First-principles data

otherwise H-covered Si(110), band of the antisymmetric stretch of H bonded to two Si (one mode per cell) at the reacting site after the step SiH3* → SiH* + H2(g) (at two bonded surface atoms (Ge-SiH3 and Ge-H)), 1.3 nm² cell by r2SCAN+rVV10 (remark: the product may have lower forms) -> harmonic frequency 1607 cm-1, ω_harm (D in place of H) 1137 cm-1